First-principles data

| Formula | System | Theory | Remark | Result |
|---|---|---|---|---|
| a shorted capacitor of polar (Pca21) Hf0.5Zr0.5O2 (001) between O-ended IrO2(100) electrodes | 8 cation planes thick, ordered alloy, rutile IrO2 strained to fit the film, abrupt single-domain model, polarization counted from cubic fluorite, with 1 O added for each outermost cation at its top interface, polarized away from the top interface | PBEsol on r2SCAN+rVV10 geometries | the same calculation in HSE06 missed its lab check; the film became distorted at an interface | electron Schottky barrier height with polarization pointing away from the interface 3.34 eV; φBn at the interface where P points from the film into the electrode 1.46 eV; EF − EV at the interface that the polarisation points away from 0.71 eV; p-type SBH (polarization into the interface) 2.59 eV |
| a shorted capacitor of tetragonal (P4mm) PbTiO3 (001) on SrO-ended SrRuO3(001) and under SrO-ended SrVO3(001) | 17 cation planes thick, ending in TiO2, cubic perovskite SrRuO3 and cubic perovskite SrVO3 strained to fit the film, abrupt single-domain model, polarized away from the top interface, reached by spontaneous reversal from the opposite polarity | spin-polarized r2SCAN+rVV10 on geometries relaxed without spin | the same calculation in HSE06 missed its lab check; carriers spilled into the film in r2SCAN+rVV10, so barriers and fields reflect a pinned band edge, not the interface | electron Schottky barrier height with polarization pointing away from the interface 1.07 eV; φBn at the interface where P points from the film into the electrode -0.27 eV; EF − EV at the interface that the polarisation points away from 0.89 eV; p-type SBH (polarization into the interface) 2.23 eV |
| short-circuited TiN(111)/Pca2_1-Hf0.5Zr0.5O2(001)/TiN(111) heterostructure with each electrode terminated by its Ti plane | 8 cation planes thick, ordered alloy, rock-salt TiN strained to fit the film, abrupt single-domain model, polarization counted from cubic fluorite, with 1/6 O removed for each outermost cation at its top interface, polarized away from the top interface | TASK on r2SCAN+rVV10 geometries | the same calculation in HSE06 missed its lab check; the film became distorted at an interface | φBn at the interface where P points from the film into the electrode 0.49 eV |
| shorted capacitor of polar (Pca21) Hf0.5Zr0.5O2 (001) on Ti-ended TiN(111) and under RuAl(110) | 8 cation planes thick, ordered alloy, rock-salt TiN and CsCl-type RuAl strained to fit the film, abrupt single-domain model, polarization counted from cubic fluorite, polarized away from the top interface | RPBE on r2SCAN+rVV10 geometries | the same calculation in HSE06 missed its lab check; the film became distorted at an interface | electron Schottky barrier height with polarization pointing away from the interface 1.35 eV; φBn at the interface where P points from the film into the electrode 0.30 eV; EF − EV at the interface that the polarisation points away from 2.76 eV; p-type SBH (polarization into the interface) 3.80 eV |
| short-circuited ZrB2(0001)/Pca2_1-ZrO2(001)/ZrB2(0001) heterostructure with each electrode terminated by its Zr plane | 8 cation planes thick, AlB2-type ZrB2 strained to fit the film, abrupt single-domain model, polarization counted from cubic fluorite | PBEsol with a finer k-mesh on r2SCAN+rVV10 geometries | the same calculation in HSE06 missed its lab check; the film became distorted at an interface | electron Schottky barrier height with polarization pointing away from the interface 0.75 eV; φBn at the interface where P points from the film into the electrode 0.34 eV; EF − EV at the interface that the polarisation points away from 3.07 eV; p-type SBH (polarization into the interface) 3.48 eV |
| short-circuited HfN(110)/wurtzite AlN(0001)/HfN(110) capacitor | 8 cation planes thick, rock-salt HfN strained to fit the film, abrupt single-domain model | PBEsol with a finer k-mesh on r2SCAN+rVV10 geometries | the same calculation in HSE06 missed its lab check | electron Schottky barrier height with polarization pointing away from the interface 2.45 eV; φBn at the interface where P points from the film into the electrode 1.39 eV; EF − EV at the interface that the polarisation points away from 1.74 eV; p-type SBH (polarization into the interface) 2.80 eV |
| shorted capacitor of tetragonal (P42/nmc) HfO2 (100) between O-ended RuO2(100) electrodes | 8 cation planes thick, clamped to the polar phase's lattice, pseudocubic indices, fourfold axis in the plane along the polar phase's long axis, rutile RuO2 strained to fit the film, abrupt single-domain model | spin-polarized r2SCAN+rVV10 on geometries relaxed without spin | the same calculation in HSE06 missed its lab check; the film's middle turned polar; an electrode reconstructed | n-type Schottky barrier height ΦBn (mean of the two interfaces) 3.04 eV; mean Schottky barrier for holes at the two interfaces 1.93 eV |
| short-circuited Rh(111)/Hf0.5Zr0.5O2(111)/Rh(111) capacitor with the film in the ferroelectric Pca2_1 phase | 6 cation planes thick, ordered alloy, fcc Rh strained to fit the film, abrupt single-domain model, polarization counted from cubic fluorite, with 1/2 O removed and 1/2 N added for each outermost cation at its top interface, polarized away from the top interface | PBEsol on r2SCAN+rVV10 geometries | the same calculation in HSE06 missed its lab check | electron Schottky barrier height with polarization pointing away from the interface 1.61 eV; φBn at the interface where P points from the film into the electrode 1.90 eV; EF − EV at the interface that the polarisation points away from 2.41 eV; p-type SBH (polarization into the interface) 2.13 eV |
| a shorted capacitor of wurtzite ZnO (0001) between NiAl(110) electrodes | 8 cation planes thick, CsCl-type NiAl strained to fit the film, abrupt single-domain model | HSE06 band edges on the r2SCAN+rVV10 line-up | this method missed its lab check; carriers spilled into the film in r2SCAN+rVV10, so barriers and fields reflect a pinned band edge, not the interface | electron Schottky barrier height with polarization pointing away from the interface -0.61 eV; φBn at the interface where P points from the film into the electrode 0.50 eV; EF − EV at the interface that the polarisation points away from 3.15 eV; p-type SBH (polarization into the interface) 2.05 eV |
| Mo/o-ZrO2/Mo stack in short circuit ((001)-oriented Pca2_1 film, (110)-oriented metal) | 8 cation planes thick, bcc Mo strained to fit the film, abrupt single-domain model, polarization counted from cubic fluorite, with 1/2 H added for each outermost cation at its top interface, polarized toward the top interface | PBEsol on r2SCAN+rVV10 geometries | the same calculation in HSE06 missed its lab check | electron Schottky barrier height with polarization pointing away from the interface 1.18 eV; φBn at the interface where P points from the film into the electrode 1.11 eV; EF − EV at the interface that the polarisation points away from 2.67 eV; p-type SBH (polarization into the interface) 2.74 eV |
| shorted metal/ferroelectric/metal capacitor with a tetragonal PbTiO3 (001) film (space group P4mm) between a SrO-ended SrRuO3(001) bottom contact and an Au(001) top contact | 17 cation planes thick, ending in TiO2, cubic perovskite SrRuO3 and fcc Au strained to fit the film, abrupt single-domain model, polarized away from the top interface | RPBE on r2SCAN+rVV10 geometries | the same calculation in HSE06 missed its lab check; the top electrode is strained by up to 5.7%; sensitive to the k-mesh; carriers spilled into the film in r2SCAN+rVV10, so barriers and fields reflect a pinned band edge, not the interface | electron Schottky barrier height with polarization pointing away from the interface 0.81 eV; φBn at the interface where P points from the film into the electrode -0.33 eV; EF − EV at the interface that the polarisation points away from 0.89 eV; p-type SBH (polarization into the interface) 2.03 eV |
| Ru/o-HfO2/Ru stack in short circuit ((111)-oriented Pca2_1 film, (0001)-oriented metal) | 10 cation planes thick, hcp Ru strained to fit the film, abrupt single-domain model, polarization counted from cubic fluorite | RPBE on r2SCAN+rVV10 geometries | the same calculation in HSE06 missed its lab check | electron Schottky barrier height with polarization pointing away from the interface 1.93 eV; φBn at the interface where P points from the film into the electrode 2.18 eV; EF − EV at the interface that the polarisation points away from 2.62 eV; p-type SBH (polarization into the interface) 2.36 eV |
| shorted capacitor of polar (Pca21) Hf0.5Zr0.5O2 (001) on Ti-ended TiN(111) and under Nb-ended NbN(111) | 8 cation planes thick, ordered alloy, rock-salt TiN and rock-salt NbN strained to fit the film, abrupt single-domain model, polarization counted from cubic fluorite, polarized toward the top interface | RPBE on r2SCAN+rVV10 geometries | the same calculation in HSE06 missed its lab check; an electrode reconstructed; a band edge may be pinned at the Fermi level; electrons in the film probably pin an interface's barrier | electron Schottky barrier height with polarization pointing away from the interface 0.75 eV; φBn at the interface where P points from the film into the electrode 0.29 eV; EF − EV at the interface that the polarisation points away from 3.39 eV; p-type SBH (polarization into the interface) 3.85 eV |
| a shorted capacitor of wurtzite Al0.67Sc0.33N (0001) between Mo(110) electrodes | 8 cation planes thick, ordered alloy with zigzag chains of the rarer cation, bcc Mo strained to fit the film, single domain, with In in place of all the outermost cations at its top interface, polarized toward the top interface | PBEsol on r2SCAN+rVV10 geometries | the same calculation in HSE06 missed its lab check; an interface reacted | electron Schottky barrier height with polarization pointing away from the interface 0.65 eV; φBn at the interface where P points from the film into the electrode 0.86 eV; EF − EV at the interface that the polarisation points away from 2.10 eV; p-type SBH (polarization into the interface) 1.89 eV |
| short-circuited TiC(111)/Pca2_1-HfO2(001)/TiC(111) heterostructure with each electrode terminated by its Ti plane | 8 cation planes thick, rock-salt TiC strained to fit the film, abrupt single-domain model, polarization counted from cubic fluorite | HSE06 band edges on the r2SCAN+rVV10 line-up | this method missed its lab check; the film became distorted at an interface | electron Schottky barrier height with polarization pointing away from the interface 1.50 eV; φBn at the interface where P points from the film into the electrode 0.97 eV; EF − EV at the interface that the polarisation points away from 4.60 eV; p-type SBH (polarization into the interface) 5.13 eV |
| a shorted capacitor of tetragonal (P4mm) PbZr0.5Ti0.5O3 (001) between Co-ended CoAl(001) electrodes | 16 cation planes thick, ending in (Zr,Ti)O2 below and PbO above, ordered alloy, CsCl-type CoAl strained to fit the film, abrupt single-domain model, polarized away from the top interface | LDA on r2SCAN+rVV10 geometries | the same calculation in HSE06 missed its lab check; sensitive to spin; a band edge is near the Fermi level in r2SCAN+rVV10, so carriers may spill into the film | electron Schottky barrier height with polarization pointing away from the interface 1.25 eV; φBn at the interface where P points from the film into the electrode 0.00 eV; EF − EV at the interface that the polarisation points away from 1.11 eV; p-type SBH (polarization into the interface) 2.35 eV |
| a shorted capacitor of tetragonal (P4mm) PbZr0.5Ti0.5O3 (001) between Ru(0001) electrodes | 11 cation planes thick, ending in (Zr,Ti)O2, ordered alloy, hcp Ru strained to fit the film, abrupt single-domain model | HSE06 band edges on the r2SCAN+rVV10 line-up | this method missed its lab check | electron Schottky barrier height with polarization pointing away from the interface 1.22 eV; φBn at the interface where P points from the film into the electrode 0.92 eV; EF − EV at the interface that the polarisation points away from 2.33 eV; p-type SBH (polarization into the interface) 2.62 eV |
| a shorted capacitor of polar (Pca21) Hf0.5Zr0.5O2 (001) between NbN(001) electrodes | 8 cation planes thick, ordered alloy, rock-salt NbN strained to fit the film, abrupt single-domain model, polarization counted from cubic fluorite | r2SCAN+rVV10 | the same calculation in HSE06 missed its lab check; the electrode is strained by up to 6.6%; the film became distorted at an interface | φBn at the interface where P points from the film into the electrode 1.15 eV |
| HfN/Hf0.5Zr0.5O2/HfN capacitor (polar Pca2_1 (001) film, (110) electrodes, short-circuited) | 8 cation planes thick, ordered alloy, rock-salt HfN strained to fit the film, abrupt single-domain model, polarization counted from cubic fluorite | PBEsol with a finer k-mesh on r2SCAN+rVV10 geometries | the same calculation in HSE06 missed its lab check; the electrode is strained by up to 5.1%; a band edge may be pinned at the Fermi level; electrons in the film probably pin an interface's barrier | electron Schottky barrier height with polarization pointing away from the interface 0.77 eV; φBn at the interface where P points from the film into the electrode 0.19 eV; EF − EV at the interface that the polarisation points away from 3.23 eV; p-type SBH (polarization into the interface) 3.81 eV |
| tetragonal (P4mm) PbTiO3(001) sandwiched between short-circuited Fe(001) electrodes | 17 cation planes thick, ending in TiO2, bcc Fe strained to fit the film, abrupt single-domain model | r2SCAN+rVV10 | the same calculation in HSE06 missed its lab check; carriers spilled into the film in r2SCAN+rVV10, so barriers and fields reflect a pinned band edge, not the interface; electrons in the film probably pin an interface's barrier | electron Schottky barrier height with polarization pointing away from the interface 0.17 eV; φBn at the interface where P points from the film into the electrode -0.25 eV; EF − EV at the interface that the polarisation points away from 1.84 eV; p-type SBH (polarization into the interface) 2.25 eV |
| a shorted capacitor of wurtzite Zn0.67Mg0.33O (0001) between Al-ended RhAl(001) electrodes | 8 cation planes thick, ordered alloy with zigzag chains of the rarer cation, CsCl-type RhAl strained to fit the film, single domain | RPBE on r2SCAN+rVV10 geometries | the same calculation in HSE06 missed its lab check; the electrode is strained by up to 5.8%; an interface reacted; a band edge is near the Fermi level in r2SCAN+rVV10, so carriers may spill into the film | electron Schottky barrier height with polarization pointing away from the interface -0.78 eV; φBn at the interface where P points from the film into the electrode -0.25 eV; EF − EV at the interface that the polarisation points away from 2.60 eV; p-type SBH (polarization into the interface) 2.07 eV |
| ZrN/Hf0.5Zr0.5O2/ZrN capacitor (polar Pca2_1 (001) film, (110) electrodes, short-circuited) | 8 cation planes thick, ordered alloy, rock-salt ZrN strained to fit the film, abrupt single-domain model, polarization counted from cubic fluorite | r2SCAN+rVV10 | the same calculation in HSE06 missed its lab check; the electrode is strained by up to 6.4%; an electrode reconstructed | electron Schottky barrier height with polarization pointing away from the interface 1.03 eV; φBn at the interface where P points from the film into the electrode 0.78 eV; EF − EV at the interface that the polarisation points away from 3.57 eV; p-type SBH (polarization into the interface) 3.83 eV |
| short-circuited Pt(111)/Hf0.5Zr0.5O2(111)/Pt(111) capacitor with the film in the ferroelectric Pca2_1 phase | 6 cation planes thick, ordered alloy, fcc Pt strained to fit the film, abrupt single-domain model, polarization counted from cubic fluorite, with W in place of all the outermost cations and 1 O added for each outermost cation at its top interface, polarized toward the top interface | HSE06 band edges on the r2SCAN+rVV10 line-up | this method missed its lab check; an electrode reconstructed; the film became distorted at an interface | electron Schottky barrier height with polarization pointing away from the interface 2.74 eV; φBn at the interface where P points from the film into the electrode 2.24 eV; EF − EV at the interface that the polarisation points away from 3.08 eV; p-type SBH (polarization into the interface) 3.58 eV |
| capacitor at V = 0 (film: wurtzite ZnO (0001), both electrodes: HfN (111) with N termination) | 8 cation planes thick, rock-salt HfN strained to fit the film, abrupt single-domain model | RPBE on r2SCAN+rVV10 geometries | the same calculation in HSE06 missed its lab check; an electrode reconstructed; sensitive to the k-mesh; carriers spilled into the film in r2SCAN+rVV10, so barriers and fields reflect a pinned band edge, not the interface | electron Schottky barrier height with polarization pointing away from the interface -1.26 eV; φBn at the interface where P points from the film into the electrode -0.39 eV; EF − EV at the interface that the polarisation points away from 2.17 eV; p-type SBH (polarization into the interface) 1.30 eV |